Calculated properties

r²SCAN predicts that Ti2TaVC4 (P2/m) has an enthalpy of formation of -0.82 eV per atom.

r²SCAN gives CaY2 (I4/mmm) an enthalpy of formation of 0.10 eV per atom.

r²SCAN gives monoclinic Sr3NiZn3 (C2/m) an enthalpy of formation of -0.17 eV per atom.

r2SCAN+U predicts that monoclinic Ba2BiPuO6 (C2/m) has an enthalpy of formation of -2.74 eV per atom.